Relaxed structures from a DFT study of the reaction O-H* + Sn(OMe)4 → O-Sn(OMe)3* + MeOH (first ligand exchange) on hydroxylated bixbyite In2O3(111), with 3.4 bridging OH per nm²

They can include metastable forms and reference structures, such as a clean host or a free molecule. Learned potentials proposed many of the starting structures, and made any amorphous part.

A slab (C4H24In48O82Sn), relaxed in r2SCAN+rVV10 with the first 49 atoms held:
159
Lattice="14.3236 0 0 -7.1618 12.4046 0 0 0 27.5" pbc="T T F"
H 4.276 0.312 6.001
H 11.913 3.546 6
H 5.291 8.563 6
H 0.086 6.326 6.257
H -1.729 9.163 6.256
H 1.632 9.319 6.257
O 4.125 0.157 6.938
O 12.12 3.493 6.937
O 5.232 8.755 6.94
O -0.043 6.332 7.211
O 1.694 9.202 7.21
O -1.659 9.272 7.21
O 3.449 5.996 7.621
O -3.697 6.417 7.621
O 0.241 12.394 7.621
O 8.838 3.029 7.812
O 5.363 3.233 7.812
O 7.277 6.14 7.812
O 10.528 0.131 7.859
O 2.008 3.218 7.858
O 8.942 9.053 7.859
In -1.904 5.331 8.169
In 3.492 8.091 8.17
In -1.595 11.385 8.169
In 3.666 1.933 8.328
In 7.031 1.986 8.265
In 10.812 2.209 8.328
In 9.084 5.096 8.264
In 5.364 5.319 8.264
In 7 8.26 8.328
In -0.003 8.269 8.389
In 1.7 5.216 8.525
In -3.497 8.32 8.525
In 1.79 11.269 8.525
In 0.347 2.245 8.673
In -5.394 10.978 8.673
In 5.04 11.583 8.672
O 1.87 0.644 8.817
O 12.826 1.298 8.816
O 6.782 10.46 8.818
O -0.257 4.351 9.133
O 3.517 10.007 9.134
O -3.268 10.448 9.133
O 5.279 0.783 9.196
O 11.002 4.181 9.196
O 5.197 7.437 9.195
O -1.653 7.294 9.305
O 1.667 7.327 9.305
O -0.021 10.185 9.306
O 7.336 2.219 10.342
O 5.475 4.934 10.315
O 8.725 5.193 10.336
O 10.543 1.83 10.543
O 3.467 2.351 10.501
O 7.469 8.203 10.517
O 1.922 4.885 10.679
O -3.871 8.29 10.709
O 1.955 11.651 10.706
O 0.281 2.02 10.84
O -5.549 11.125 10.839
O 5.247 11.645 10.844
In 2.043 0.867 11.133
In 6.891 10.184 11.141
In 5.399 1.297 11.187
In 12.534 1.338 11.168
In 10.506 4.041 11.205
In 5.582 7.063 11.198
In -0.009 4.139 11.309
In -3.546 10.329 11.346
In 3.555 10.325 11.336
In 7.169 4.113 11.373
In 3.809 4.231 11.413
In 0.235 10.513 11.405
In 8.78 1.19 11.541
In 1.766 6.942 11.462
In 8.922 6.98 11.461
In -2.039 7.415 11.493
O -0.301 6.244 11.771
O 5.199 9.043 11.897
O 1.787 9.077 11.88
O -1.549 9.558 11.926
O -3.286 12.395 11.903
O -1.937 3.375 11.954
O 6.878 0.052 12.117
O 10.845 5.922 12.123
O 3.759 6.419 12.053
O 5.575 3.041 12.349
O 8.908 3.283 12.395
O 7.001 6.014 12.378
O 12.626 0.928 13.312
O 1.612 0.993 13.275
O 7.197 10.486 13.278
O 3.306 4.076 13.418
O 0.255 3.94 13.482
O 9.027 7.467 13.463
O -3.904 10.18 13.487
O 3.619 10.636 13.498
O 9.057 0.793 13.633
O 1.521 6.933 13.742
O -1.854 7.587 13.79
In -0.332 6.021 13.964
In -1.7 3.04 14.117
In 2.161 9.013 14.056
In 5.42 9.412 14.065
In -3.771 12.363 14.053
In -1.837 9.639 14.218
In 7.149 12.401 14.2
In 7.089 0.242 14.277
In 3.52 6.038 14.265
In -3.656 6.336 14.314
In 5.162 3.231 14.415
O 0.516 10.376 14.399
In 10.86 0.119 14.49
In 1.872 2.947 14.455
In 8.987 2.987 14.485
In 7.288 6.294 14.452
In 8.757 9.292 14.45
O 3.946 8.055 14.603
O -1.904 11.694 14.593
O 7.009 2.319 14.819
O -1.997 5.037 14.789
O 8.979 5.067 14.908
O 5.464 5.263 14.883
O 3.64 1.861 15.022
O 10.891 2.232 15.06
O 6.954 8.311 15.054
O 0.014 1.941 15.393
O -5.504 11.431 15.385
O 5.527 11.432 15.377
O -4.056 8.168 15.642
O 2.178 4.785 15.673
O 1.7 8.716 16.218
O 2.603 11.556 16.208
H -0.126 1.943 16.346
O -1.14 9.465 16.339
H 5.519 11.297 16.331
H -5.423 11.573 16.334
O 7.26 0.005 16.491
Sn 0.695 10.459 16.491
H 2.351 4.741 16.618
H -1.64 7.47 16.614
H -4.044 8.111 16.601
H 2.455 12.287 16.822
H 5.213 0.104 16.878
H 2.807 7.171 16.997
C 2.614 8.227 17.196
C -1.356 8.351 17.199
H 3.567 8.76 17.153
C 6.162 0.452 17.291
H 6.172 1.543 17.29
H -0.455 8.116 17.769
H -2.156 8.575 17.913
H 2.173 8.335 18.189
H 6.279 0.079 18.311
O 0.716 10.335 18.479
H 1.449 12.234 18.97
H 2.628 10.909 19.094
C 1.568 11.169 19.224
H 1.322 11.058 20.285

A slab (C4H24In48O82Sn), relaxed in r2SCAN+rVV10 with the first 49 atoms held:
159
Lattice="14.3236 0 0 -7.1618 12.4046 0 0 0 27.5" pbc="T T F"
H 4.276 0.312 6.001
H 11.913 3.546 6
H 5.291 8.563 6
H 0.086 6.326 6.257
H -1.729 9.163 6.256
H 1.632 9.319 6.257
O 4.125 0.157 6.938
O 12.12 3.493 6.937
O 5.232 8.755 6.94
O -0.043 6.332 7.211
O 1.694 9.202 7.21
O -1.659 9.272 7.21
O 3.449 5.996 7.621
O -3.697 6.417 7.621
O 0.241 12.394 7.621
O 8.838 3.029 7.812
O 5.363 3.233 7.812
O 7.277 6.14 7.812
O 10.528 0.131 7.859
O 2.008 3.218 7.858
O 8.942 9.053 7.859
In -1.904 5.331 8.169
In 3.492 8.091 8.17
In -1.595 11.385 8.169
In 3.666 1.933 8.328
In 7.031 1.986 8.265
In 10.812 2.209 8.328
In 9.084 5.096 8.264
In 5.364 5.319 8.264
In 7 8.26 8.328
In -0.003 8.269 8.389
In 1.7 5.216 8.525
In -3.497 8.32 8.525
In 1.79 11.269 8.525
In 0.347 2.245 8.673
In -5.394 10.978 8.673
In 5.04 11.583 8.672
O 1.87 0.644 8.817
O 12.826 1.298 8.816
O 6.782 10.46 8.818
O -0.257 4.351 9.133
O 3.517 10.007 9.134
O -3.268 10.448 9.133
O 5.279 0.783 9.196
O 11.002 4.181 9.196
O 5.197 7.437 9.195
O -1.653 7.294 9.305
O 1.667 7.327 9.305
O -0.021 10.185 9.306
O 7.337 2.216 10.343
O 5.475 4.934 10.315
O 8.725 5.188 10.338
O 10.543 1.829 10.544
O 3.465 2.354 10.499
O 7.471 8.199 10.515
O 1.923 4.89 10.68
O -3.872 8.29 10.708
O 1.954 11.65 10.707
O 0.281 2.022 10.841
O -5.55 11.125 10.839
O 5.252 11.644 10.841
In 2.042 0.868 11.131
In 6.892 10.181 11.138
In 5.396 1.298 11.186
In 12.534 1.337 11.169
In 10.506 4.039 11.207
In 5.586 7.056 11.195
In -0.01 4.143 11.309
In -3.548 10.33 11.348
In 3.557 10.326 11.335
In 7.171 4.107 11.375
In 3.809 4.233 11.414
In 0.234 10.51 11.407
In 8.782 1.186 11.546
In 1.769 6.944 11.464
In 8.924 6.977 11.46
In -2.041 7.419 11.494
O -0.303 6.249 11.77
O 5.201 9.034 11.892
O 1.789 9.079 11.885
O -1.553 9.56 11.924
O -3.288 12.397 11.904
O -1.936 3.375 11.952
O 6.877 0.053 12.111
O 10.845 5.922 12.124
O 3.764 6.427 12.063
O 5.571 3.042 12.346
O 8.91 3.273 12.4
O 7.003 6.008 12.378
O 12.615 0.926 13.313
O 1.606 0.994 13.272
O 7.193 10.483 13.276
O 3.303 4.083 13.416
O 0.254 3.947 13.482
O 9.024 7.467 13.46
O -3.906 10.182 13.49
O 3.643 10.643 13.484
O 9.049 0.776 13.648
O 1.525 6.926 13.736
O -1.857 7.595 13.796
In -0.337 6.029 13.961
In -1.701 3.041 14.114
In 2.143 9.025 14.066
In 5.418 9.401 14.051
In -3.781 12.367 14.055
In -1.836 9.65 14.223
In 7.14 12.402 14.188
In 7.07 0.249 14.264
In 3.514 6.049 14.272
In -3.658 6.338 14.317
In 5.154 3.239 14.412
In 8.754 9.291 14.45
O 0.471 10.349 14.387
In 10.847 0.122 14.509
In 1.868 2.952 14.452
In 8.982 2.984 14.494
In 7.289 6.291 14.451
O 3.924 8.08 14.648
O -1.917 11.71 14.604
O 6.999 2.328 14.808
O -1.999 5.039 14.786
O 8.977 5.066 14.908
O 5.457 5.273 14.884
O 3.632 1.867 15.023
O 6.946 8.308 15.048
O 10.889 2.232 15.05
O 0.007 1.944 15.387
O -5.517 11.431 15.384
O 5.533 11.438 15.408
O -4.075 8.153 15.645
O 2.188 4.774 15.688
O 2.64 11.316 16.127
O 1.548 8.624 16.194
H -0.135 1.955 16.34
H -5.423 11.577 16.331
O 7.345 0.003 16.433
O -1.212 9.53 16.376
H 3.305 10.683 16.422
H 5.673 11.359 16.357
Sn 0.67 10.441 16.492
H 2.454 4.674 16.606
H -4.058 8.097 16.603
H -1.606 7.508 16.665
H 5.336 0.386 16.84
H 3.367 8.019 16.999
H 2.014 6.881 17.172
C 2.294 7.938 17.196
C -1.439 8.423 17.242
C 6.324 0.538 17.281
H 6.507 1.607 17.392
H -0.589 8.269 17.91
H -2.32 8.612 17.865
H 2.058 8.345 18.182
H 6.368 0.051 18.258
O 0.742 10.345 18.476
H 1.69 12.198 18.73
H 2.643 10.786 19.213
C 1.624 11.198 19.174
H 1.265 11.3 20.203

A slab (C4H24In48O82Sn), relaxed in r2SCAN+rVV10 with the first 49 atoms held:
159
Lattice="14.3236 0 0 -7.1618 12.4046 0 0 0 27.5" pbc="T T F"
H 4.276 0.312 6.001
H 11.913 3.546 6
H 5.291 8.563 6
H 0.086 6.326 6.257
H -1.729 9.163 6.256
H 1.632 9.319 6.257
O 4.125 0.157 6.938
O 12.12 3.493 6.937
O 5.232 8.755 6.94
O -0.043 6.332 7.211
O 1.694 9.202 7.21
O -1.659 9.272 7.21
O 3.449 5.996 7.621
O -3.697 6.417 7.621
O 0.241 12.394 7.621
O 8.838 3.029 7.812
O 5.363 3.233 7.812
O 7.277 6.14 7.812
O 10.528 0.131 7.859
O 2.008 3.218 7.858
O 8.942 9.053 7.859
In -1.904 5.331 8.169
In 3.492 8.091 8.17
In -1.595 11.385 8.169
In 3.666 1.933 8.328
In 7.031 1.986 8.265
In 10.812 2.209 8.328
In 9.084 5.096 8.264
In 5.364 5.319 8.264
In 7 8.26 8.328
In -0.003 8.269 8.389
In 1.7 5.216 8.525
In -3.497 8.32 8.525
In 1.79 11.269 8.525
In 0.347 2.245 8.673
In -5.394 10.978 8.673
In 5.04 11.583 8.672
O 1.87 0.644 8.817
O 12.826 1.298 8.816
O 6.782 10.46 8.818
O -0.257 4.351 9.133
O 3.517 10.007 9.134
O -3.268 10.448 9.133
O 5.279 0.783 9.196
O 11.002 4.181 9.196
O 5.197 7.437 9.195
O -1.653 7.294 9.305
O 1.667 7.327 9.305
O -0.021 10.185 9.306
O 7.336 2.216 10.343
O 5.475 4.933 10.314
O 8.724 5.19 10.336
O 10.545 1.83 10.542
O 3.466 2.349 10.499
O 7.469 8.202 10.515
O 1.92 4.886 10.678
O -3.87 8.293 10.71
O 1.957 11.652 10.704
O 0.282 2.021 10.841
O -5.548 11.125 10.84
O 5.247 11.645 10.844
In 2.043 0.867 11.133
In 6.891 10.184 11.14
In 5.399 1.295 11.188
In 12.535 1.337 11.169
In 10.508 4.042 11.206
In 5.58 7.063 11.199
In -0.009 4.141 11.311
In 3.554 10.324 11.339
In 7.169 4.11 11.373
In 3.807 4.23 11.408
In -3.547 10.329 11.351
In 0.239 10.513 11.4
In 8.783 1.19 11.542
In 1.763 6.945 11.463
In 8.922 6.979 11.455
In -2.039 7.418 11.496
O -0.302 6.246 11.774
O 5.2 9.044 11.897
O 1.786 9.079 11.885
O -1.547 9.566 11.926
O -3.287 12.395 11.905
O -1.936 3.374 11.952
O 3.756 6.417 12.05
O 6.88 0.049 12.119
O 10.846 5.924 12.122
O 5.572 3.039 12.346
O 8.911 3.281 12.394
O 6.998 6.012 12.375
O 12.626 0.926 13.313
O 1.613 0.996 13.276
O 7.202 10.485 13.276
O 3.302 4.072 13.412
O 0.255 3.945 13.486
O 9.023 7.469 13.452
O -3.893 10.18 13.504
O 3.613 10.634 13.5
O 9.058 0.786 13.632
O 1.517 6.936 13.744
O -1.854 7.603 13.791
In -0.339 6.031 13.969
In -1.699 3.041 14.115
In 2.161 9.01 14.069
In 5.422 9.419 14.063
In -3.773 12.371 14.056
In -1.808 9.657 14.214
In 7.151 12.401 14.199
In 7.089 0.253 14.276
In 3.514 6.033 14.259
In -3.656 6.342 14.316
In 5.158 3.234 14.412
In 7.286 6.295 14.448
In 8.758 9.287 14.449
O 0.495 10.336 14.424
In 10.858 0.117 14.497
In 1.87 2.952 14.459
In 8.991 2.991 14.485
O 3.952 8.05 14.583
O -1.905 11.717 14.6
O 7.01 2.332 14.804
O -2.003 5.038 14.779
O 8.977 5.07 14.906
O 5.46 5.266 14.88
O 3.635 1.868 15.03
O 10.892 2.232 15.057
O 6.953 8.311 15.054
O 0.013 1.941 15.394
O -5.506 11.433 15.389
O 5.53 11.426 15.373
O 2.186 4.796 15.67
O -4.082 8.124 15.657
O 2.626 11.519 16.204
H -0.131 1.944 16.346
O 1.706 8.724 16.252
H 5.511 11.278 16.324
H -5.446 11.584 16.339
O -1.184 9.559 16.386
O 7.325 0.037 16.466
Sn 0.706 10.475 16.512
H 2.373 4.769 16.612
H -4.152 8.007 16.608
H 3.516 7.876 16.745
H 5.307 0.335 16.909
H 2.532 12.199 16.885
H -3.02 10.31 17.003
C 2.623 8.255 17.242
C 6.299 0.594 17.289
H 6.409 1.68 17.267
C -2.147 9.785 17.406
H 2.149 7.46 17.824
H -2.473 8.83 17.831
H 2.913 9.061 17.921
H -1.726 10.391 18.211
H 6.422 0.232 18.311
O 0.797 10.544 18.496
H 0.108 8.573 18.738
C 0.501 9.428 19.304
H 1.397 9.089 19.837
H -0.253 9.703 20.052

A slab (C4H24In48O82Sn), relaxed in r2SCAN+rVV10 with the first 49 atoms held:
159
Lattice="14.3236 0 0 -7.1618 12.4046 0 0 0 27.5" pbc="T T F"
H 4.276 0.312 6.001
H 11.913 3.546 6
H 5.291 8.563 6
H 0.086 6.326 6.257
H -1.729 9.163 6.256
H 1.632 9.319 6.257
O 4.125 0.157 6.938
O 12.12 3.493 6.937
O 5.232 8.755 6.94
O -0.043 6.332 7.211
O 1.694 9.202 7.21
O -1.659 9.272 7.21
O 3.449 5.996 7.622
O -3.696 6.416 7.621
O 0.241 12.394 7.621
O 8.838 3.029 7.812
O 5.363 3.233 7.812
O 7.277 6.14 7.812
O 10.528 0.13 7.859
O 2.008 3.218 7.858
O 8.942 9.052 7.859
In -1.904 5.331 8.169
In 3.492 8.091 8.17
In -1.595 11.385 8.169
In 3.666 1.933 8.328
In 7.031 1.986 8.265
In 10.812 2.209 8.328
In 9.084 5.096 8.264
In 5.364 5.319 8.264
In 7 8.26 8.328
In -0.003 8.269 8.389
In 1.7 5.216 8.525
In -3.497 8.32 8.525
In 1.79 11.269 8.525
In 0.347 2.245 8.673
In -5.394 10.978 8.673
In 5.04 11.583 8.672
O 1.87 0.644 8.817
O 12.826 1.298 8.816
O 6.782 10.46 8.818
O -0.257 4.351 9.133
O 3.517 10.007 9.134
O -3.268 10.448 9.133
O 5.279 0.783 9.196
O 11.002 4.181 9.196
O 5.198 7.437 9.195
O -1.653 7.294 9.305
O 1.667 7.327 9.305
O -0.021 10.185 9.306
O 7.336 2.219 10.342
O 5.475 4.935 10.315
O 8.725 5.193 10.336
O 10.543 1.83 10.542
O 3.466 2.352 10.501
O 7.47 8.203 10.518
O 1.922 4.886 10.679
O -3.871 8.29 10.709
O 1.954 11.65 10.706
O 0.281 2.021 10.84
O -5.549 11.126 10.838
O 5.247 11.646 10.843
In 2.043 0.867 11.133
In 6.891 10.185 11.141
In 5.399 1.299 11.187
In 12.534 1.338 11.168
In 10.506 4.041 11.205
In 5.582 7.064 11.199
In -0.009 4.139 11.31
In -3.545 10.33 11.345
In 3.555 10.326 11.337
In 7.17 4.114 11.373
In 3.809 4.232 11.414
In 0.234 10.512 11.406
In 8.78 1.189 11.54
In 1.766 6.943 11.462
In 8.922 6.98 11.462
In -2.038 7.416 11.493
O -0.3 6.244 11.772
O 5.199 9.043 11.897
O 1.787 9.077 11.88
O -1.55 9.558 11.929
O -3.285 12.396 11.903
O -1.937 3.375 11.954
O 6.877 0.052 12.116
O 10.845 5.922 12.122
O 3.759 6.419 12.053
O 5.575 3.042 12.349
O 8.909 3.283 12.395
O 7.002 6.016 12.378
O 12.626 0.928 13.312
O 1.613 0.994 13.275
O 7.197 10.486 13.277
O 3.306 4.076 13.419
O 0.256 3.94 13.482
O 9.029 7.467 13.465
O -3.906 10.183 13.484
O 3.62 10.636 13.497
O 9.059 0.793 13.63
O 1.521 6.934 13.744
O -1.854 7.585 13.789
In -0.331 6.021 13.965
In -1.7 3.039 14.117
In 2.163 9.015 14.057
In 5.421 9.413 14.065
In -3.77 12.362 14.052
In -1.847 9.634 14.227
In 7.15 12.401 14.2
In 7.09 0.238 14.273
In 3.52 6.038 14.265
In -3.655 6.335 14.312
In 5.164 3.23 14.416
In 8.756 9.293 14.449
O 0.52 10.38 14.401
In 10.86 0.118 14.49
In 1.873 2.947 14.455
In 8.987 2.986 14.484
In 7.288 6.294 14.452
O 3.948 8.054 14.6
O -1.905 11.69 14.599
O 7.009 2.316 14.816
O -1.997 5.035 14.788
O 8.98 5.067 14.907
O 5.465 5.263 14.883
O 3.641 1.86 15.023
O 10.891 2.232 15.059
O 6.955 8.311 15.054
O 0.013 1.942 15.393
O -5.506 11.433 15.385
O 5.527 11.429 15.376
O -4.043 8.18 15.635
O 2.178 4.786 15.673
O 1.715 8.727 16.223
O 2.608 11.565 16.212
H -0.129 1.945 16.346
O -1.127 9.452 16.339
H 5.511 11.297 16.329
H -5.428 11.576 16.334
O 7.271 0.012 16.485
Sn 0.698 10.465 16.492
H 2.349 4.745 16.618
H -1.746 7.5 16.644
H -4.007 8.147 16.595
H 5.241 0.39 16.765
H 2.444 12.306 16.811
H 2.859 7.208 17.002
C -1.324 8.339 17.205
C 2.641 8.26 17.201
H 3.581 8.815 17.157
C 6.192 0.492 17.291
H 6.374 1.548 17.502
H -0.38 8.015 17.648
H -2.004 8.608 18.02
H 2.199 8.359 18.194
H -1.007 12.334 18.228
O 0.707 10.343 18.48
H 1.379 12.265 18.969
H 2.594 10.975 19.114
C 1.525 11.206 19.23
H 1.27 11.092 20.288

A slab (C3H20In48O81Sn), relaxed in r2SCAN+rVV10 with the first 49 atoms held:
153
Lattice="14.3236 0 0 -7.1618 12.4046 0 0 0 27.5" pbc="T T F"
H 4.276 0.312 6.001
H 11.913 3.546 6
H 5.291 8.563 6
H 0.086 6.326 6.257
H -1.729 9.163 6.256
H 1.632 9.319 6.257
O 4.125 0.157 6.938
O 12.12 3.493 6.937
O 5.232 8.755 6.94
O -0.043 6.332 7.211
O 1.694 9.202 7.21
O -1.659 9.272 7.21
O 3.449 5.996 7.621
O -3.697 6.417 7.621
O 0.241 12.394 7.621
O 8.838 3.029 7.812
O 5.363 3.233 7.812
O 7.277 6.14 7.812
O 10.528 0.131 7.859
O 2.008 3.218 7.858
O 8.942 9.053 7.859
In -1.904 5.331 8.169
In 3.492 8.091 8.17
In -1.595 11.385 8.169
In 3.666 1.933 8.328
In 7.031 1.986 8.265
In 10.812 2.209 8.328
In 9.084 5.096 8.264
In 5.364 5.319 8.264
In 7 8.26 8.328
In -0.003 8.269 8.389
In 1.7 5.216 8.525
In -3.497 8.32 8.525
In 1.79 11.269 8.525
In 0.347 2.245 8.673
In -5.394 10.978 8.673
In 5.04 11.583 8.672
O 1.87 0.644 8.817
O 12.826 1.298 8.816
O 6.782 10.46 8.818
O -0.257 4.351 9.133
O 3.517 10.007 9.134
O -3.268 10.448 9.133
O 5.279 0.783 9.196
O 11.002 4.181 9.196
O 5.197 7.437 9.195
O -1.653 7.294 9.305
O 1.667 7.327 9.305
O -0.021 10.185 9.306
O 7.274 2.259 10.344
O 5.418 4.937 10.344
O 8.714 5.207 10.324
O 10.537 1.847 10.515
O 7.461 8.225 10.512
O 3.478 2.357 10.565
O 1.946 4.871 10.724
O -3.901 8.276 10.678
O 1.95 11.64 10.685
O 0.288 2.024 10.847
O -5.554 11.136 10.84
O 5.255 11.638 10.829
In 2.049 0.862 11.155
In 5.395 1.304 11.223
In 12.52 1.34 11.171
In 10.498 4.047 11.208
In 5.598 7.077 11.184
In 6.884 10.191 11.162
In -0.019 4.138 11.314
In -3.571 10.325 11.298
In 3.573 10.331 11.309
In 7.14 4.144 11.376
In 1.777 6.926 11.439
In -2.056 7.394 11.45
In 8.746 1.2 11.452
In 8.916 6.989 11.452
In 0.265 10.491 11.453
In 3.806 4.213 11.565
O -0.275 6.267 11.78
O 1.889 9.004 11.786
O -1.595 9.521 11.761
O 5.195 9.026 11.947
O -3.275 12.375 11.945
O -1.938 3.385 11.962
O 6.855 0.054 12.12
O 10.847 5.935 12.124
O 3.775 6.43 12.088
O 5.534 3.084 12.444
O 8.871 3.331 12.364
O 7.023 6.053 12.355
O 12.59 0.9 13.265
O 1.647 0.984 13.295
O 7.182 10.51 13.281
O 9.126 0.822 13.434
O 0.266 3.978 13.491
O 9.048 7.517 13.453
O -3.852 10.148 13.457
O 3.592 10.665 13.457
O 3.295 4.183 13.702
O -1.845 7.617 13.795
O 0.366 10.204 13.78
In -0.349 6.043 13.949
O 1.538 6.948 13.911
In -1.75 9.673 13.949
In 2.109 9.119 13.967
In 5.387 9.474 14.106
In -3.698 12.243 14.092
In 14.28 0.004 14.23
In -1.718 3.031 14.154
In 3.676 6.223 14.208
In 7.329 0.009 14.311
In -3.654 6.353 14.328
In 10.825 0.173 14.448
In 1.815 2.852 14.365
In 8.974 2.962 14.437
In 7.362 6.362 14.425
In 8.763 9.329 14.48
In 5.327 3.255 14.57
O -2.004 5.058 14.764
O 5.539 5.382 14.808
O 3.809 8.223 14.796
O -1.777 11.589 14.773
O 7.1 2.115 14.868
O 8.979 5.065 14.874
O 3.769 1.741 14.984
O 10.849 2.259 15.034
O 6.932 8.347 15.035
O -5.513 11.399 15.32
O -0.344 1.812 15.358
O 5.417 11.404 15.376
O -4.089 8.131 15.685
O 1.921 11.853 15.666
H 0.199 2.144 16.109
H -5.15 11.675 16.204
H 5.523 11.334 16.331
O 1.735 2.966 16.44
H -4.157 8.019 16.638
H 1.871 12.019 16.612
O 4.984 3.221 16.745
Sn 3.355 2.055 17.04
O 3.083 0.051 17.194
H 5.788 4.988 17.429
H -2.282 11.437 17.421
H 6.787 3.537 17.696
C 5.767 3.932 17.704
C -3.19 11.674 17.985
H -3.692 10.739 18.253
H 5.335 3.812 18.696
H -2.918 12.196 18.908
O 3.501 2.327 19.001
H 1.468 2.403 19.49
H 2.248 0.83 19.758
C 2.403 1.916 19.793
H 2.611 2.196 20.83

A slab (C3H20In48O81Sn), relaxed in r2SCAN+rVV10 with the first 49 atoms held:
153
Lattice="14.3236 0 0 -7.1618 12.4046 0 0 0 27.5" pbc="T T F"
H 4.276 0.312 6.001
H 11.913 3.546 6
H 5.291 8.563 6
H 0.086 6.326 6.257
H -1.729 9.163 6.256
H 1.632 9.319 6.257
O 4.125 0.157 6.938
O 12.12 3.493 6.937
O 5.232 8.755 6.94
O -0.043 6.332 7.211
O 1.694 9.202 7.21
O -1.659 9.272 7.21
O 3.449 5.996 7.621
O -3.697 6.417 7.621
O 0.241 12.394 7.621
O 8.838 3.029 7.812
O 5.363 3.233 7.812
O 7.277 6.14 7.812
O 10.528 0.131 7.859
O 2.008 3.218 7.858
O 8.942 9.053 7.859
In -1.904 5.331 8.169
In 3.492 8.091 8.17
In -1.595 11.385 8.169
In 3.666 1.933 8.328
In 7.031 1.986 8.265
In 10.812 2.209 8.328
In 9.084 5.096 8.264
In 5.364 5.319 8.264
In 7 8.26 8.328
In -0.003 8.269 8.389
In 1.7 5.216 8.525
In -3.497 8.32 8.525
In 1.79 11.269 8.525
In 0.347 2.245 8.673
In -5.394 10.978 8.673
In 5.04 11.583 8.672
O 1.87 0.644 8.817
O 12.826 1.298 8.816
O 6.782 10.46 8.818
O -0.257 4.351 9.133
O 3.517 10.007 9.134
O -3.268 10.448 9.133
O 5.279 0.783 9.196
O 11.002 4.181 9.196
O 5.197 7.437 9.195
O -1.653 7.294 9.305
O 1.667 7.327 9.305
O -0.021 10.185 9.306
O 7.274 2.259 10.343
O 5.418 4.937 10.343
O 8.714 5.208 10.324
O 10.537 1.847 10.515
O 7.46 8.224 10.513
O 3.477 2.356 10.565
O 1.946 4.871 10.723
O -3.901 8.277 10.678
O 1.951 11.64 10.685
O 0.288 2.024 10.847
O -5.554 11.134 10.84
O 5.255 11.639 10.83
In 2.049 0.861 11.157
In 5.395 1.302 11.224
In 12.52 1.341 11.171
In 10.499 4.048 11.208
In 5.599 7.078 11.184
In 6.884 10.191 11.162
In -0.019 4.139 11.314
In -3.571 10.326 11.3
In 3.574 10.332 11.31
In 7.14 4.144 11.375
In 1.778 6.926 11.438
In -2.056 7.395 11.45
In 8.746 1.2 11.45
In 8.915 6.988 11.453
In 0.266 10.491 11.453
In 3.806 4.213 11.562
O -0.275 6.268 11.78
O 1.89 9.003 11.785
O -1.595 9.521 11.762
O 5.195 9.026 11.947
O -3.275 12.374 11.948
O -1.938 3.386 11.962
O 6.856 0.054 12.118
O 10.848 5.935 12.124
O 3.775 6.432 12.087
O 5.535 3.084 12.442
O 8.871 3.332 12.363
O 7.022 6.052 12.357
O 12.589 0.901 13.266
O 1.643 0.979 13.295
O 7.181 10.509 13.281
O 9.126 0.825 13.434
O 0.266 3.98 13.489
O 9.047 7.515 13.454
O -3.853 10.147 13.462
O 3.592 10.666 13.457
O 3.295 4.186 13.697
O -1.845 7.618 13.796
O 0.37 10.204 13.778
In -0.348 6.044 13.948
O 1.539 6.948 13.912
In -1.747 9.673 13.95
In 2.11 9.118 13.966
In 5.387 9.474 14.107
In -3.695 12.239 14.1
In 14.277 0.005 14.231
In -1.719 3.032 14.154
In 3.678 6.224 14.207
In 7.33 0.01 14.311
In -3.655 6.353 14.329
In 10.824 0.174 14.448
In 1.816 2.851 14.359
In 8.974 2.962 14.435
In 7.36 6.36 14.427
In 8.761 9.327 14.48
In 5.322 3.254 14.565
O -2.003 5.059 14.765
O 5.538 5.379 14.816
O 3.81 8.223 14.796
O -1.77 11.59 14.767
O 7.099 2.119 14.871
O 8.979 5.065 14.877
O 3.758 1.746 14.966
O 10.848 2.26 15.035
O 6.931 8.346 15.036
O -5.525 11.394 15.325
O -0.34 1.817 15.356
O 5.415 11.406 15.377
O -4.092 8.127 15.688
O 1.919 11.857 15.667
H 0.198 2.151 16.11
H -5.151 11.659 16.203
H 5.523 11.338 16.332
O 1.747 2.975 16.435
H -4.17 8.007 16.639
H 1.868 12.029 16.612
O 4.976 3.212 16.74
Sn 3.347 2.026 17.032
O 3.197 0.02 17.12
H 6.89 3.555 17.413
C 5.86 3.788 17.694
H 5.73 4.873 17.709
H -2.168 11.596 17.755
H -3.629 10.651 18.09
C -3.217 11.664 18.062
H 5.658 3.378 18.685
O 3.39 2.199 19.009
H -3.28 12.099 19.062
H 3.498 4.287 19.214
H 1.867 3.6 19.315
C 2.92 3.418 19.558
H 3.021 3.359 20.645
